We ran rev-vdW-DF2//r²SCAN+rVV10 on the reaction O-SiH2I* + H2O2 → O-SiHI(OH)* + H2O (oxidant's insertion; following O-H* + SiH2I2 → O-SiH2I* + HI; the grafted Si is bonded to one O of the surface) on α-cristobalite SiO2(101) surface with 4.9 single silanol groups/nm² (A_cell = 1.63 nm²) (remark: not checked against measurements; a lower path may exist; other bonds change too) and found that its activation energy from the adsorbed state is 0.38 eV, its barrier height measured from the separated reactants is -0.29 eV, its transition-state energy relative to the adsorbed products is 5.09 eV and its effective activation barrier E_eff (maximum height of any state above any preceding state, desorption included) is 1.38 eV.
When the etch step (*Ge)(*GeH)2GeBr + H2O(g) → (*Ge)(*GeH)GeBr(OH) + *GeH2 (H2O breaking the Ge-Ge chain bond) on H-terminated Ge(110) (one H per surface Ge atom) (A_cell = 1.36 nm²) is calculated with rev-vdW-DF2//r²SCAN+rVV10 (remark: r2SCAN+rVV10 missed its lab check on barriers), the activation energy from the adsorbed state is 2.48 eV, the energy of the transition state with respect to the infinitely separated reactants is 2.26 eV and the backward activation energy E_a,b is 0.96 eV.
We ran RPBE//r²SCAN+rVV10 on the etch step (*N)2(*NH)Si(OH) + HF(g) + H2O(g) → (*N)(*NH)SiF(OH) + *NH + H2O(g) (HF breaking the Si-N back bond (to *N), with H2O as the proton's relay) on β-Si3N4(0001) with 6.0 × 10¹⁴ OH/cm² and 6.0 × 10¹⁴ NH/cm² (A_cell = 1.50 nm²) (remark: r2SCAN+rVV10 missed its lab check on barriers; a higher saddle may lie on the way; the saddle covers only a later part of the step; the surface is metastable, as it has a lower form) and found that its activation energy from the adsorbed state is 1.47 eV, its energy of the transition state with respect to the infinitely separated reactants is 0.88 eV and its ΔE_overall (maximum of later-state minus earlier-state energy, incl. desorption) is 1.47 eV.
When the reaction Si-H* + BMe3 → Si-BMe2* + CH4 (ligand exchange on a hydrogen-ended surface) on H-terminated Si(100)-(2×1) with one H per dimer atom (A_cell = 1.18 nm²) is calculated with r²SCAN+rVV10 (remark: not checked against measurements), the activation energy from the adsorbed state is 0.98 eV, the barrier height measured from the separated reactants is 0.70 eV, the transition-state energy relative to the adsorbed products is 1.04 eV and the effective activation barrier E_eff (maximum height of any state above any preceding state, desorption included) is 0.98 eV.
We ran r²SCAN+rVV10 on the reaction Co(CO)3(NO) → Co(CO)2(NO)* + CO (neutral ligand's displacement) on hydroxylated alpha-Al2O3 (0001) surface with 15.3 bridging OH groups per square nanometre (in-plane supercell area 1.37 nm²) (remark: not checked against measurements) and found that its activation energy from the adsorbed state is 1.43 eV, its E_TS − E(separated reactants) is 0.92 eV, its barrier for the back reaction of the adsorbed products is 0.66 eV and its ΔE‡_overall, largest rise from any state to a subsequent one, desorption step included is 1.43 eV.